Simulation summary

Q: What does LDA give for monoclinic GaAl3InSb5 [Pm]?
A: The volume is 29.3 Å³ per atom.

Task: estimate the PBEsol result for Al2AsSb [P3m1].
Answer: volume 26.0 Å³ per atom

Task: estimate the PBEsol result for monoclinic NiAs2 [C2/c].
Answer: lowest optical phonon at the zone centre (negative if imaginary) 39.51 cm⁻¹

Task: estimate the LDA result for tetragonal Al3Cu2(101) [I4/mmm] (5.4 Å thick film) (remark: doubtful: it includes the strain energy of another functional's geometry).
Answer: surface energy 1.41 J/m²

Q: What does PBE0@PBE give for a two-dimensional structure of trigonal BiSbI6 [P312] (1 monolayer)?
A: The calculated smallest direct gap is 3.777 eV.

Q: What does optB88-vdW give for monoclinic Sn2Cd2Ni3(001) [C2/m] (9.8 Å thick film)?
A: The work function is 4.21 eV.

Task: estimate the PBEsol result for the (100) surface of MnVO4 [Cmmm] (9.4 Å film).
Answer: surface energy 0.86 J/m²

Task: estimate the PBE result for Al2InGaO6 [R3].
Answer: formation energy -2.31 eV per atom

Task: estimate the HSE06@PBE result for trigonal ZnHgS2(11-20) [P3m1] (7.9 Å thick film).
Answer: calculated smallest direct gap 2.513 eV

Q: What does LDA give for a two-dimensional structure of tetragonal PbSnO2 [P4/nmm] (1 monolayer) (remark: doubtful)?
A: The electron affinity is 2.12 eV.

Q: What does PBE+D3(BJ) give for α-HfNCl?
A: The volume is 19.1 Å³ per atom.

Q: What does rev-vdW-DF2 give for InBiSb6Te12 [Pm]?
A: The volume is 32.8 Å³ per atom.

Task: estimate the r2SCAN+D4 result for AlN(11-20) (6.3 Å thick film).
Answer: electron affinity 2.64 eV
Experimentally, AlN (wurtzite, P63mc) has an electron affinity of 1.9 eV (298 K).

Q: What does HSE06 give for cubic CaH2(110) [Fm-3m] (5.7 Å thick film)?
A: The calculated band gap is 2.48 eV.

Task: estimate the r2SCAN+rVV10 result for a neutral O vacancy defect (v_{O}) (next to 5 Mg and 1 Mn) in monoclinic MnMg3O4 [C2/m] (supercell of 32 atoms).
Answer: calculated widest gap near the Fermi level 1.519 eV and calculated gap between filled and empty levels 1.519 eV

Task: estimate the SevenNet-l3i5 (machine-learned potential) result for neutral antisite Ge on the Si sublattice (Ge_{Si}) in rhombohedral Ru4Ge3Si [R3] (32-atom cell, chemical potentials of the pure elements).
Answer: formation energy 0.65 eV

Q: What does PBEsol give for Ga substituting for Mg in MgCd2Te3 [Imm2] (1 in 5)?
A: The lattice constant a is 4.574 Å, the lattice constant b is 13.81 Å, the lattice constant c is 6.459 Å, the mean distance from the doped site to its 4 nearest neighbours is 2.755 Å and the change in volume per atom is 0.197 %.

Task: estimate the HSE06+D3(BJ) result for Sn replacing In (Sn_{In}) in a sheet of InSe (1-in-24 replacement) (remark: doubtful).
Answer: net spin moment of the cell 1 μB

Task: estimate the MACE-MPA-0+D3(BJ) (machine-learned potential) result for Sn3SSe5 [Cm] (remark: without LO-TO splitting).
Answer: highest zone-center phonon 275 cm⁻¹

Q: What does revPBE give for the (0001) surface of Mn3Pt [P63/mmc] (6.0 Å film) (remark: doubtful)?
A: The density of states within about 0.2 eV of the Fermi level is 1.447 states/eV per atom.

Task: estimate the r2SCAN result for tetragonal WGe2 [I4/mmm].
Answer: density of states within about 0.4 eV of the Fermi level 0.232 states/eV per atom

Q: What does HSE06@PBE give for a neutral Se vacancy defect (v_{Se}) (next to 3 Sb) in rhombohedral GeSb2Se2Te2 [R3m] (supercell of 28 atoms)?
A: The calculated gap between filled and empty levels is 0.101 eV.

Q: What does PET-MAD-S 1.6 (machine-learned potential) give for Cd replacing In (Cd_{In}) in monoclinic InI [C2/c] (1-in-14 replacement)?
A: The substitution energy is 0.69 eV.

Q: What does PBE+D3(BJ) give for a two-dimensional structure of monoclinic Sb2S3 [C2/m] (number of layers: 2)?
A: The electron affinity is 4.81 eV.